Computed values

orthorhombic Sn3MnO8(116) slab [#65] | r2SCAN+rVV10 | surface energy 1.87 J/m2